Simulation summary

ZnZr8N4 (I4/m), dilute Sb solute by DFT (r2SCAN) => solution energy of Sb -1.95 eV, ΔH_sol(Sb) at saturation -0.14 eV, change in crystal volume on incorporating a single antimony impurity 1.8 Å3
MgSi23 (Pm-3n), dilute Sb solute by DFT (r2SCAN) => solution energy of Sb 0.55 eV, ΔH_sol(Sb) at saturation 1.38 eV, change in crystal volume on incorporating a single antimony impurity 13.2 Å3, ΔH_sol(saturation) − ΔH_sol(elemental reference) 0.83 eV
TiNbC2 (R-3m, No. 166), dilute solid solution of antimony by DFT (r2SCAN) => solution energy of Sb 5.13 eV, ΔH_sol(Sb) at saturation 5.13 eV, change in crystal volume on incorporating a single antimony impurity 4.2 Å3